pseudomorphic Pb on Zr(0001), 2 monolayers | r2SCAN+rVV10 (remark: the slab's magnetism may be an artefact) | vacuum level relative to the Fermi level: 3.56 eV | d_min between first-ML atoms and substrate Zr: 3.17 angstrom | layer-resolved Hirshfeld spin moment per atom of the top layer, absolute value: 0.00 Bohr magnetons
H2O on the fluorinated (0001) surface of wurtzite ZnO, bridging F density 5.6 nm⁻², non-dissociative adsorption, θ = 0.92 nm⁻² | RPBE-D3//r2SCAN+rVV10 (remark: not checked against measurements; the slab has an unscreened polarization field; a bond of the surface opens) | binding energy to the surface (negative if bound): -0.95 eV